Computed values

gallium zinc oxide (amorphous, 2 Ga per 1 Zn), O atom (bonded to 1 Ga and 2 Zn; 3.73 Å from the defect) at an O vacancy holding two H (charge +2; as one H on metal and a hydroxyl; the missing O was bonded to 3 Ga; nearest metals Ga at 1.6 Å, Ga at 2.0 Å, Ga at 2.7 Å, Ga at 3.4 Å and Ga at 3.4 Å); HSE06 on r2SCAN geometries (remark: such values missed their lab check; a learned potential made the glass; includes a lasting rearrangement of the glass); electric quadrupole coupling constant C_Q of the O-17 nucleus: 5.24 MHz
180-degree domain wall lying in (110) in ferroelectric Pca21 Zr0.75Hf0.25O2, with the tetragonal pattern kept and the polar layers in register, cations ordered with one Hf in each 12-atom cell; HSE06 on r2SCAN+rVV10 geometries (remark: not checked against measurements); calculated energy gap (of a single domain, on the supercell's k-mesh): 5.60 eV; calculated energy gap (with the walls, on the supercell's k-mesh): 5.51 eV; VBM position relative to the single-domain VBM: 0.09 eV; conduction-band edge shift relative to a single domain: 0.00 eV
monoclinic hafnium oxide, N(i) center, charge +2, spin 1/2, about C1 symmetry, nucleus: Hf with 7 O at 2.03 to 2.26 Å and 1 N at 2.93 Å, 2.93 Å from the atom with the most spin; PBEsol on HSE06 geometries (remark: the isotropic part lacks core polarization); ¹⁷⁷Hf Fermi contact hyperfine interaction: 26.3 MHz; ¹⁷⁷Hf anisotropic hyperfine parameter b (A∥ = a + 2b): 2.02 MHz
free-standing (111) slab of polar orthorhombic (Pca21) ZrO2 with 4 cation layers, polar axis c, with 1 × (OH⁻ added on the positive face and H⁺ added on the negative face) per 46 Å² cell; r2SCAN+rVV10 (remark: not checked against measurements); mean M–(μ_2-O) bond distance on the face with negative bound charge: 2.01 Å; average net Bader charge of O with 2 cation neighbors at the P− surface: -1.28 e; mean M–(μ_3-O) bond distance on the face with negative bound charge: 2.16 Å; average net Bader charge of O with 3 cation neighbors at the P− surface: -1.34 e; mean M–(μ_4-O) bond distance on the face with negative bound charge: 2.19 Å; average net Bader charge of O with 4 cation neighbors at the P− surface: -1.34 e
IGZO (InGaZnO4) in P2/m, no. 10, N(O)-Si(Ga) complex, Ga and Zn ordered in rows, charge +1, spin 1/2, on the O site with 2 Ga and 2 Zn at a mean 2.03 Å, about C1 symmetry, nucleus: In with 6 O at 2.13 to 2.28 Å, 3.26 Å from the atom with the most spin; DD-PBE0 on HSE06 geometries (remark: the sign means little, as η is near 1); ¹¹⁵In nuclear quadrupole coupling constant: 169 MHz
aluminum nitride (AlN), Mg(Al) center, charge 0, spin 1/2, about C3v symmetry, nucleus: Al with 4 N at 1.84 to 1.91 Å, 3.78 Å from the atom with the most spin, mean of 6 alike; DD-PBE0 on HSE06 geometries; net spin within the atom's Voronoi cell: -0.001 electrons
AlRe2 in I4/mmm, no. 139, V(Re) center; PBEsol + defect scattering theory (remark: not checked against measurements); Δρ_0,avg/c in the dilute limit: 28.3 μΩ cm per at.%
gaseous AlH(NEtMe2), name: (ethyldimethylamine)hydridoaluminium; ωB97M-V//ωB97X-D3(BJ) (remark: not checked against measurements; more diffuse functions might bind the anion more; the ion is at best metastable); negative-ion vertical detachment energy (ion made up of loosely held fragments): 0.16 eV
amorphous In-Ga-Zn-O (In:Ga:Zn = 1:3:2), Zn atom (bonded to 4 O; 2.70 Å from the defect) at interstitial H (charge -1; as a hydroxyl; nearest metals Ga at 2.4 Å, Ga at 2.5 Å, Zn at 2.6 Å, Zn at 2.7 Å and In at 2.8 Å); DFT-r2SCAN (remark: not checked against measurements; a learned potential made the glass; metals trap two of the electrons, and in HSE06 such forms are almost never as stable as charge +1; without the cell's charged background, about 0.2 eV higher per unit of positive charge; with the core hole its sign may differ); Zn 1s XPS binding energy shift (initial-state approximation) referenced to the mean of all Zn sites in the defect-free film: 0.32 eV; initial-state ΔBE(Zn 1s) vs. the same atom without the defect: 0.77 eV
amorphous In-Ga-Zn oxide (In:Ga:Zn = 1:1:2), O atom (neighbours Ga at 1.87 Å (which has 4 O), In at 2.06 Å (5 O), In at 2.18 Å (4 O); 2.77 Å from the defect) at an O vacancy (charge +1; the missing O was bonded to 3 In and 1 Zn; nearest metals In at 2.0 Å, Zn at 2.0 Å, In at 2.4 Å, In at 2.8 Å and Zn at 3.7 Å); DFT-r2SCAN (remark: not checked against measurements; a learned potential made the glass; this form is never the stable one in HSE06); ¹⁷O Fermi contact term: -105 MHz; ¹⁷O HFC tensor principal value of least magnitude: -93.0 MHz; principal ¹⁷O HFCC (middle in magnitude): -93.0 MHz; ¹⁷O hyperfine principal value (largest in magnitude): -129 MHz
hafnium nitride (HfN) in Fm-3m, no. 225, Mn diffusion by exchange with a vacancy, on Hf's site, paired with a vacancy of Hf; PBEsol on r2SCAN geometries (remark: the same calculation in r2SCAN missed its lab check); Q at fixed vacancy concentration: 3.41 eV
gallium nitride (GaN), As(N) center, charge +1, spin 1/2, about C1 symmetry, nucleus: Ga with 3 N at 1.91 to 1.93 Å and 1 As at 2.31 Å, 2.31 Å from the atom with the most spin; DD-PBE0 on HSE06 geometries; ⁶⁹Ga nuclear quadrupole coupling eQV_zz/h: 27.5 MHz; net spin within the atom's Voronoi cell: 0.029 electrons
gas-phase dissociation GaHMe → GaMe + H; r2SCAN-D4//ωB97X-D3(BJ) (remark: not checked against measurements); energy required to break the bond at T = 0 K: 1.75 eV
free pair of neutral titanium and lutetium atoms, lowest electronic state found; scalar-relativistic r2SCAN; energy gap between the two lowest electronic configurations found at 0.9 Å: 0.99 eV; energy gap between the two lowest electronic configurations found at 1 Å: 0.20 eV; energy gap between the two lowest electronic configurations found at 1.1 Å: 0.43 eV; energy gap between the two lowest electronic configurations found at 1.2 Å: 0.41 eV; energy gap between the two lowest electronic configurations found at 1.3 Å: 0.04 eV; energy gap between the two lowest electronic configurations found at 1.4 Å: 0.30 eV
NH adlayer on the Al-terminated Al3Ta (110) facet, 1.4 nm² cell; rev-vdW-DF2 (remark: not checked against measurements; the surface itself rearranges); adsorbate formation energy averaged over the layer, 10.8 nm⁻², with chemical potentials set by NH3(g) and H2(g): -0.68 eV; adsorbate formation energy averaged over the layer, 12.9 nm⁻², with chemical potentials set by NH3(g) and H2(g): -0.61 eV; adsorbate formation energy averaged over the layer, 15.1 nm⁻², with chemical potentials set by NH3(g) and H2(g): -0.56 eV
polar orthorhombic (Pca21) Hf0.5Zr0.5O2 with Lu on 12.5% of the cation sites and Ta on 12.5% of the cation sites, stress-free, one quasi-random Hf12Zr12Lu4Ta4O64 cell; DFT (LDA) (remark: not checked against measurements); VRH bulk modulus: 223 GPa; G_H: 111 GPa